Simulation summary

Compound & Symmetry & Case & Theory & Remark & Result \\
\hline
CaPbMo2O8 & #82 & - & DFT (r2SCAN) & - & shear sound speed (polycrystalline) 2.450 km s⁻¹; Debye temperature Θ_D from the average sound velocity 338.4 K \\
Zr2In(11-20) surface & #194 & d_slab = 10.0 Å & optB88-vdW & - & E_vac − E_F 4.4 eV \\
PtAl3 & Pnma & (110) surface, 7.6 Å film & DFT-PBEsol & - & E_vac − E_F 4.3 eV \\
Co2AsO4Cl & P21/m & Ge substituting for As, 1 in 4 & vdW-DF-cx & doubtful: it includes the strain energy of another functional's geometry & substitution energy E_sub -1.4 eV \\